## Mg2MnNbO6 (space group P1)
r2SCAN+U results
max. atomic-sphere spin moment m$_s$: 3.31 Bohr magnetons

## LaCmCl6 (space group P-6)
r2SCAN+rVV10 results
theoretical minimum vertical gap between the valence and conduction bands: 3.98 eV

## BaZn$_3$As$_3$ (barium zinc arsenide) (space group Pm-3n, cubic)
DFT (r2SCAN) results
modulus of rigidity: 8.2 GPa
Young's modulus: 23.6 GPa
Poisson coefficient: 0.43
mass per unit volume: 5.56 g/cm^3
modulus of hydrostatic compression: 59.0 GPa
universal anisotropy index A^U: 1.5

## BaIrZnGa2 (space group P4/mmm)
DFT (r2SCAN) results
remark: metallic, and in good metals electrons carry most of the heat
bulk modulus divided by modulus of rigidity: 1.93
v$_l$: 4.28 km s⁻¹
transverse elastic wave velocity v$_t$: 2.37 km s⁻¹
average elastic wave velocity v$_m$: 2.64 km s⁻¹
Θ$_D$: 277 K
minimum lattice thermal conductivity κ$_{min}$: 0.62 W/(m K)

## Ba$_2$ScPt$_4$Ga$_3$ intermetallic (space group P-4m2, tetragonal)
DFT (r2SCAN) results
B$_0$: 83 GPa

## Rb3Fe(PO4)2 (space group C2/m)
r2SCAN+U results
mean atoms-in-molecules (AIM) basin volume for Rb: 23.3 Å³
mean atoms-in-molecules (AIM) basin volume for Fe: 7.6 Å³
mean atoms-in-molecules (AIM) basin volume for P: 2.7 Å³
mean atoms-in-molecules (AIM) basin volume for O: 15.2 Å³

## La$_3$Pt$_7$Au$_2$ intermetallic (space group R-3m, rhombohedral)
DFT (r2SCAN) results
density of states at the Fermi level with spin-orbit coupling: 0.61 per eV per atom

## CaY2AlO (space group P4/mmm)
DFT (r2SCAN) results
remark: metallic, and in good metals electrons carry most of the heat
electronic heat conductivity λ$_e$ at 300 K by the Wiedemann–Franz–Lorenz law: 26 W/(m K)
bulk modulus divided by modulus of rigidity: 1.36
v$_l$: 6.17 km s⁻¹
transverse elastic wave velocity v$_t$: 3.75 km s⁻¹
average elastic wave velocity v$_m$: 4.15 km s⁻¹
Θ$_D$: 446 K
minimum lattice thermal conductivity κ$_{min}$: 0.99 W/(m K)

## La3TeI7 (space group P3m1)
r2SCAN+rVV10 results
average volume per atom: 46.0 A^3/atom

## LaYAl intermetallic (space group P-6m2, hexagonal)
DFT (r2SCAN) results
Fermi-level density of states: 0.95 per eV per atom

## V$_{12}$AuSi$_3$ (vanadium gold silicide) (space group Pmmm, orthorhombic)
DFT (r2SCAN) results
remark: metallic, and in good metals electrons carry most of the heat
bulk modulus divided by modulus of rigidity: 2.05
v$_l$: 6.48 km s⁻¹
transverse elastic wave velocity v$_t$: 3.52 km s⁻¹
average elastic wave velocity v$_m$: 3.93 km s⁻¹
Θ$_D$: 495 K
minimum lattice thermal conductivity κ$_{min}$: 1.3 W/(m K)

## Cu$_9$Ga$_2$Ge (copper gallium germanide) (space group P4/mmm, tetragonal)
DFT (r2SCAN) results
maximum ρλ over the transport axes: 9.32 ×10⁻¹⁶ Ω m²

## Sr$_4$HfO$_6$ (strontium hafnium oxide) (space group R-3c, rhombohedral)
DFT (r2SCAN) results
stiffness matrix element C$_{11}$: 149 GPa
stiffness matrix element C$_{12}$: 66.4 GPa
stiffness matrix element C$_{13}$: 52.6 GPa
stiffness matrix element C$_{33}$: 241 GPa
stiffness matrix element C$_{44}$: 53.7 GPa
stiffness matrix element C$_{14}$: 7.3 GPa

## Ti$_6$RhTe$_2$ (titanium rhodium telluride) (space group P-62m, hexagonal)
DFT (r2SCAN) results
wavelength of the reflectance dip: 510 nm
reflectivity at the dip: 51 %

## Ti4Pt2Cu3 (space group P-3m1)
DFT (r2SCAN) results
formation energy from the elements: -0.46 eV per atom

## VRhIr intermetallic (space group Cmcm, orthorhombic)
DFT (r2SCAN) results
density of states at the Fermi level with spin-orbit coupling: 0.99 per eV per atom
atomization energy per atom with SOC: 5.86 eV per atom

## Sr$_2$Cu$_7$ intermetallic (space group R-3m, rhombohedral)
DFT (r2SCAN) results
colour parameter L*: 82
a* (CIELAB colour): 5
yellowness (b*): 6
CIELAB chroma C*: 7

## La$_5$Co$_2$Sn intermetallic (space group I4/mcm, tetragonal)
DFT (r2SCAN) results
net magnetic moment μ: 0.00 μ_B/atom

## LiMn(PO$_4$)(OH) (lithium manganese hydroxyphosphate) (space group P-1, triclinic)
r2SCAN+U results
EFG V$_{zz}$ (Li): 0.063 ×10²¹ V/m²
quadrupole asymmetry parameter for lithium: 0.89
abs(C$_Q$) for Li: 0.061 MHz
highest Li NQR frequency: 0.034 MHz
EFG V$_{zz}$ (H): 3.03 ×10²¹ V/m²
quadrupole asymmetry parameter for hydrogen: 0.10

## YbZrSi$_2$O$_7$ (space group C2, monoclinic)
hybrid DFT (HSE06) results
theoretical minimum vertical gap between the valence and conduction bands: 1.99 eV
theoretical band gap with SOC: 1.45 eV
theoretical min. direct gap (incl. SOC): 1.45 eV

## HfTaCo intermetallic (space group Ima2, orthorhombic)
DFT (r2SCAN) results
partial DOS of Hf 5d states at E$_F$ per eV and Hf atom: 0.79
partial DOS of Ta 5d states at E$_F$ per eV and Ta atom: 0.91
partial DOS of Co 3d states at E$_F$ per eV and Co atom: 0.69

## Ba3NiIr2O9 (space group P63/mmc)
r2SCAN+U results
magnitude of the spin contribution to the nickel magnetic moment in the presence of SOC: 1.74 Bohr magnetons
magnitude of the spin contribution to the iridium magnetic moment in the presence of SOC: 0.76 Bohr magnetons
magnitude of the spin contribution to the oxygen magnetic moment in the presence of SOC: 0.17 Bohr magnetons
total spin magnetic moment with spin-orbit coupling: 5.67 μB per formula unit

## Ba$_8$IrF$_2$ (barium iridium fluoride) (space group C2/m, monoclinic)
r2SCAN+rVV10 results
modulus of rigidity: 5.9 GPa
Young's modulus: 15.1 GPa
Poisson coefficient: 0.29
mass per unit volume: 4.15 g/cm^3
modulus of hydrostatic compression: 11.8 GPa
universal anisotropy index A^U: 1.2

## Na$_2$ZnGe (sodium zinc germanide) (space group Cmcm, orthorhombic)
DFT (r2SCAN) results
3d orbital population per Zn atom (occupied states): 10
band center ε_3d − E$_F$ of occupied Zn states: -7.50 eV
4s orbital population per Ge atom (occupied states): 1.7
band center ε_4s − E$_F$ of occupied Ge states: -7.94 eV
4p orbital population per Ge atom (occupied states): 4.0
band center ε_4p − E$_F$ of occupied Ge states: -1.73 eV

## Sc$_3$TiPt$_{12}$ intermetallic (space group P4/mmm, tetragonal)
DFT (r2SCAN) results
theoretical bandgap: 0.00 eV

## K$_2$CoPt$_2$O$_6$ (potassium cobalt platinum oxide) (space group C2/m, monoclinic)
r2SCAN+U results
net magnetic moment μ: 0.27 μ_B/atom

## Hf$_3$MoFe$_8$ intermetallic (space group R3m, rhombohedral)
DFT (r2SCAN) results
net magnetic moment μ: 1.41 μ_B/atom

## Ac2NiNpO8 (space group P-1)
r2SCAN+U results
mean atoms-in-molecules (AIM) basin volume for Ni: 11.4 Å³
mean atoms-in-molecules (AIM) basin volume for Ac: 21.5 Å³
mean atoms-in-molecules (AIM) basin volume for Np: 13.6 Å³
mean atoms-in-molecules (AIM) basin volume for O: 14.0 Å³

## Tl$_2$Cr$_2$TeSe$_6$ (space group C2/m, monoclinic)
r2SCAN+rVV10 results
300 K effective density of valence-band states N$_V$: 7.6e+18 per cm³
energy separation to the next valence band of the same spin: 1.04 eV
splitting between the highest spin-up and highest spin-down valence states: 0.45 eV

## Cs2Ba3Cu2Sb2S10 (space group C2/m)
r2SCAN+rVV10 results
formation energy from the elements: -1.27 eV per atom

## PtI2Cl2 (space group Cmmm)
hybrid DFT (HSE06) results
theoretical bandgap: 1.22 eV

## AgMgIrCl$_6$ (silver magnesium iridium chloride) (space group P-31c, trigonal)
DFT (r2SCAN) results
shortest Ir–Cl bond length: 2.36 Å
shortest Mg–Cl bond length: 2.50 Å
shortest Ag–Cl bond length: 2.75 Å